DFT results

r2SCAN-D4//ωB97X-D3(BJ) gives the gas-phase dissociative electron attachment e⁻ + MoO2(acac)2 → MoO2(acac)⁻ + acac (acac: acetylacetonato) (remark: not checked against measurements; a ground state's spin is unsure) a thermochemical threshold E<sub>th</sub>(0 K) of 1.81 eV.
harmonic transition-state theory on optB88-vdW//rev-vdW-DF2 gives the reaction CH2NC* → CH2* + CN* on Cu(111) (remark: the same calculation in rev-vdW-DF2 missed its lab check on barriers) a 200 °C forward rate constant, log10(k/s⁻¹) of 0.8, a 300 °C forward rate constant, log10(k/s⁻¹) of 2.9, a 400 °C forward rate constant, log10(k/s⁻¹) of 4.4 and a log10 of the backward rate constant in site⁻¹ s⁻¹ at 300 °C and unit coverages of 4.1.
B2GP-PLYP-D3(BJ)//ωB97X-D3(BJ) predicts that the gas-phase dissociation W(O)H → WO + H (remark: not checked against measurements; a ground state's spin is unsure) has a bond dissociation energy at 0 K of 2.59 eV.
rev-vdW-DF2 gives H<sub>2</sub>O(ads) → OH(ads) + H(ads) on Rh(111) at an O precoverage of 7.9 nm⁻² (lateral cell area: 1.01 nm²) (remark: this method missed its lab check on clean surfaces' barriers; the layer rearranges into a higher form than its reference, and a lower one may exist; the barrier may be too high, as the path starts above the reactants' lowest state; the search may have missed a lower arrangement of the layer) a transition-state energy relative to the adsorbed reactant of 2.04 eV and an activation energy of the reverse reaction from the separately adsorbed products of 1.03 eV.
rev-vdW-DF2 gives CCHCHCHC(ads) → CCHCHCC(ads) + H(ads) on Al<sub>3</sub>Sc(111) with mixed Al/Sc termination (remark: this method missed its lab check; a much lower path may exist) a transition-state energy relative to the adsorbed reactant of 1.20 eV.
ωB97X-D3(BJ) gives the gas-phase ligand exchange CuI + Al(CH3)3 → Cu(CH3) + Al(CH3)2I a ΔS<sub>r</sub>(T = 298 K, P = 1 bar) of 4.6 J/(mol K) and a zero-point energy correction to the reaction enthalpy of 0.9 kJ mol⁻¹.
RPBE//rev-vdW-DF2 predicts that the reaction Ni(PF3)4* → Ni(PF3)3* + PF3* on Al/Ni-terminated NiAl(110) precovered with 4.9 Al(CH3) per nm² (lateral cell area: 1.64 nm²) (remark: only an estimate, as no saddle converged; the reactant is unbound in this method, so this means little) has a transition-state energy relative to the adsorbed reactant of 1.68 eV.
LAK on r2SCAN geometries gives a Zn atom (bonded to 4 O; 3.20 Å from the defect) at an O vacancy holding two H (charge 0; as two H on metals; the missing O was bonded to 2 In and 1 Ga; nearest metals Ga at 1.8 Å, In at 2.1 Å, In at 2.4 Å, Ga at 3.4 Å and Zn at 3.5 Å) in amorphous In-Ga-Zn-O (In:Ga:Zn = 3:1:2) (remark: such values missed their lab check; a learned potential made the glass) a nuclear quadrupole coupling constant C_Q of ⁶⁷Zn of 20.1 MHz.
PBEsol ΔSCF on HSE06 geometries gives an In atom (bonded to 6 O at 2.17 to 2.20 Å; 6.2 Å into the bixbyite In2O3 from the interface) in a stack of Al<sub>2</sub>O<sub>3</sub> (amorphous) on In<sub>2</sub>O<sub>3</sub>(001) (bixbyite) (remark: atoms' shifts narrowly missed their lab check; one small model of the interface) a core-level In 3d binding-energy shift (relative to the mean line inside the bixbyite In2O3) of -0.05 eV, an initial-state part of the In 3d shift (relative to the mean line inside the bixbyite In2O3) of -0.06 eV and a final-state (screening) part of the In 3d shift (relative to the mean line inside the bixbyite In2O3) of 0.01 eV.
r2SCAN+rVV10 predicts that a 180° domain wall on the (010) plane of Pca2_1 Hf<sub>0.929</sub>Y<sub>0.036</sub>Nb<sub>0.036</sub>O<sub>2</sub> (tetragonal distortion of opposite sign in the two domains, polar layers at the same height, Pbca locally, 1 random configuration, cell size 168 sites) (remark: not checked against measurements; its three steps pass no Nb) has a mean barrier for the wall to move one step, held flat (with oxygen crossing the cation plane) of 289 mJ/m².
transition-state theory on optB88-vdW//r2SCAN+rVV10 predicts that tricarbonyl(cycloheptatriene)molybdenum adsorbed on a full inhibitor layer of aniline (bound by aniline → C6H6N* + ½ H2; 2.6 per nm²) on clean molybdenum (110) surface (10 Pa gas pressure, 1.54 nm² cell) (remark: not checked against measurements; its electronic state is in doubt; with estimated vibrations) has a log10 θ<sub>mol</sub>,eq (fractional, non-reactive) at 250 °C of -7.0.
DFT-PBEsol gives the band of the antisymmetric N-C stretch of CH3 bonded to N (mixed with the skeletal bend at Hf bonded to three N and O; 3 modes per cell) at the reacting site after the step O-H* + Hf(NMe2)4 → O-Hf(NMe2)3* + HNMe2 on Ge(100)-(2×1) with 0.5 ML OH and 0.5 ML H (one of each on every dimer, OH all on one side of the row) (A<sub>cell</sub> = 1.3 nm²) (remark: the product may have lower forms) an average interatomic distance in the bonds that stretch of 1.448 Å.